Crystal  Symmetry  Theory  Result
CoF6LiNi  P42nm  r2SCAN+U  splitting between the top valence band and the next same-spin band 0.01 eV
FeLaO6Po  P-31c  r2SCAN+U  splitting between the top valence band and the next same-spin band 0.00 eV
RbCa2PuCl8  P2/m  r2SCAN+rVV10  splitting between the top valence band and the next same-spin band 0.20 eV; energy separation between the spin-up and spin-down valence-band maxima 1.92 eV
CsF5NiPd  Imma  r2SCAN+U  splitting between the top valence band and the next same-spin band 0.85 eV
CrCsP2Se7  C2  r2SCAN+rVV10  splitting between the top valence band and the next same-spin band 0.03 eV
Mn2O24P6V3W  P1  r2SCAN+U  splitting between the top valence band and the next same-spin band 0.02 eV
AgNpS4Sb  Imma  r2SCAN+rVV10  splitting between the top valence band and the next same-spin band 0.39 eV
CdNiPuO6  C2/c  r2SCAN+U  splitting between the top valence band and the next same-spin band 0.08 eV
Ag5Fe2F12  C2/m  r2SCAN+U  splitting between the top valence band and the next same-spin band 0.14 eV
Br3CuI  P-1  r2SCAN+rVV10  splitting between the top valence band and the next same-spin band 0.07 eV
RbLiNp2Se4  Cmcm  r2SCAN+rVV10  splitting between the top valence band and the next same-spin band 0.10 eV
Cl2FInV  P4/mmm  r2SCAN+U  splitting between the top valence band and the next same-spin band 0.00 eV